DFT results

Task: estimate the HSE06 result for an O vacancy close to the interface between SiO2 and the underlying Si3N4 (at a depth of 0.2 Å in amorphous Si3N4 from interface 1) (remark: one site in one model; a metastable level; the glass itself may hold the carrier; the defect moves or rebonds away from this site; this method missed its lab check).
Answer: transition level above valence band of amorphous Si3N4 (+2/+1) 0.42 eV

Task: estimate the HSE06 result for an N vacancy near the interface of Si3N4 on Si(001) (0.2 Å into the amorphous Si3N4 from interface 2, at a site bonded to 3 Si) (remark: one site in one model; a nearby site is lower; a lower state of another sort isn't counted; this method missed its lab check).
Answer: transition level above valence band of amorphous Si3N4 (+1/0) 2.08 eV and transition level below conduction band of amorphous Si3N4 (+1/0) 2.37 eV

Q: What does HSE06 give for an N vacancy near the interface of Si3N4 on polar Al0.25Ga0.75N surfaces (Al0.25Ga0.75N side of interface 2, the N-face (000-1) of Al0.25Ga0.75N facing Si3N4, 0.8 Å in, 3 Ga and 1 Si neighbours) (remark: one site in one model; a metastable level; this method missed its lab check)?
A: The transition level above valence band of amorphous Si3N4 (+2/+1) is 0.00 eV and the transition level below conduction band of amorphous Si3N4 (+2/+1) is 4.44 eV.

Task: estimate the HSE06 result for an N vacancy near the interface of Si3N4 on polar GaN surfaces (Ga-face (0001) GaN/a-Si3N4 interface 1, site 3.7 Å into the Si3N4, bonded to 3 Si) (remark: one site in one model; a metastable level; the defect moves or rebonds away from this site; includes a wider rearrangement of the stack; not converged with the cell's size; this method missed its lab check).
Answer: transition level above valence band of amorphous Si3N4 (0/-1) 1.75 eV and transition level below conduction band of amorphous Si3N4 (0/-1) 2.69 eV

Task: estimate the TASK result for N vacancy in the vicinity of the a-Si3N4/a-Al2O3 interface (at a depth of 0.2 Å in amorphous Si3N4 from interface 2, with 2 Al and 2 Si nearest neighbors) (remark: one site in one model; a metastable level in HSE06; the same calculation in HSE06 missed its lab check).
Answer: transition level above valence band of amorphous Si3N4 (+1/0) 1.46 eV